Simulation summary

Q: What does r2SCAN+rVV10 give for initially bare CoSi2(111), ending in a Si-Co-Si trilayer, after adsorbing 12.8 F per nm² (A = 1.10 nm² per surface cell) (remark: a rebuilt layer, which a real surface needn't reach; from a provisional projection)?
A: The baseline mean ICOHP per surviving Si–Co back bond, prior to modification, surface Si that goes on to bond 1 added F is -2.43 eV and the back-bond strength as mean ICOHP after modification, intact Si–Co bonds of surface Si bonded to 1 added F is -2.09 eV.